crystal, case, functional, remark, result
OH-terminated amorphous SiO2 (4.1 OH nm⁻²), "reaction O-[C6H15Si]* + Ru(EtCp)2 → O-Ru(EtCp)* + [C6H15Si]EtCp (Ru(EtCp)2 = bis(ethylcyclopentadienyl)ruthenium) at a full inhibitor layer of butyl(dimethylamino)dimethylsilane (bound by SiMe2(nBu)(NMe2) + H* → SiC6H15* + C2H7N; 2.1 per nm²), 1.45 nm² cell", HSE06-D3(BJ)//r²SCAN+rVV10, "not checked against measurements; from a constrained structure, not a true saddle; one patch of a glass that a learned potential made; the slab has a lower form", energy of the transition state with respect to the separated reactants 3.77 eV; ΔE‡ (from the adsorbed state) 4.54 eV
reduced-density amorphous InGaZnO4 (ρ = 5.53 g cm⁻³), "O atom (bonded to 2 In and 1 Zn at 1.90 to 2.09 Å), defect-free, quenched sample 4", LAK on r²SCAN geometries, such values missed their lab check; a learned potential made the glass, nuclear quadrupole coupling constant C_Q of ¹⁷O 2.23 MHz